DFT results

Crystal & Method & Remark & Result \\
\hline
cubic Ta(100) grown on cubic NaBr(100) & r2SCAN+rVV10 & this method failed a lab check: work of separation & work of separation W$_{sep}$ 0.47 J m-2 \\
Rh$_{2}$Si contact to Si(001), with Pt segregated at the interface & r2SCAN with HSE06 band edges & this method failed its lab check & electron injection barrier 0.70 eV; hole injection barrier 0.42 eV \\